Crystal, Symmetry, System, Method, Remark, Result
monoclinic Cu2GeSTe2, Cm, -, PBEsol, -, electronic DOS in a window of about ±0.4 eV centered on the Fermi energy 0.301 states/eV per atom
tetragonal TaRuCo2, I4/mmm, "neutral vacant tantalum site (VTa), 32-atom supercell", HSE06, -, electronic DOS in a window of about ±0.4 eV centered on the Fermi energy 0.646 states/eV per atom
orthorhombic Sr2Zn4Ga3Ge, C222, "neutral vacant zinc site (VZn) (site 2 of 3), 30-atom supercell", HSE06, -, electronic DOS in a window of about ±0.4 eV centered on the Fermi energy 0.337 states/eV per atom
tetragonal RuCo2Al3, P4/mmm, -, mBEEF, -, electronic DOS in a window of about ±0.4 eV centered on the Fermi energy 0.387 states/eV per atom
Mg2ScCu, P4mm, -, OFR2, -, electronic DOS in a window of about ±0.4 eV centered on the Fermi energy 0.597 states/eV per atom
cubic TiAgCu4, F-43m, "neutral silver-on-copper antisite defect (AgCu), 24-atom supercell", r²SCAN+SOC, -, electronic DOS in a window of about ±0.4 eV centered on the Fermi energy 0.573 states/eV per atom
orthorhombic U2O2Cl5, Cmmm, -, rMS-RPBEl, doubtful, electronic DOS in a window of about ±0.4 eV centered on the Fermi energy 1.226 states/eV per atom; degree of spin polarisation around EF 99.41 %
Fe3ZnSb8, P2/m, "Sn substituting for Sb (site 2 of 4), 1 in 16", PBEsol, -, electronic DOS in a window of about ±0.4 eV centered on the Fermi energy 0.579 states/eV per atom; degree of spin polarisation around EF -8.69 %; total spin magnetic moment of the cell 3.55 μB; highest spin moment of any atom 0.793 μB
tetragonal Ba2Au3InGa4, P-4m2, -, optPBE-vdW, -, electronic DOS in a window of about ±0.4 eV centered on the Fermi energy 0.518 states/eV per atom
Ta5W6Mo, Immm, "neutral W vacancy (next to 2 Mo and 6 Ta), 24-atom cell", HSE06, -, electronic DOS in a window of about ±0.4 eV centered on the Fermi energy 0.634 states/eV per atom
tetragonal Nb3W4Mo, P4/mmm, -, HSE03, -, electronic DOS in a window of about ±0.4 eV centered on the Fermi energy 0.473 states/eV per atom
orthorhombic RuNiCu2Al4, Amm2, "neutral vacant ruthenium site (VRu), 32-atom supercell", r2SCAN, -, electronic DOS in a window of about ±0.4 eV centered on the Fermi energy 0.289 states/eV per atom